Calculated properties

Formula & Space group & Case & Theory & Ionization potential [eV] \\
\hline
stannite Ag$_2$ZnSnS$_4$ & - & (001) face & r2SCAN & 5.29 \\
olivine MgNiSiO$_4$ & - & (100) face & r2SCAN+U & 6.15 \\
Ca$_4$NiO$_6$ & R-3c & (11-20) face, spin-restricted & r2SCAN & 4.22 \\
Lu2ZrO5 & Cmcm & (110) surface & r2SCAN & 5.73 \\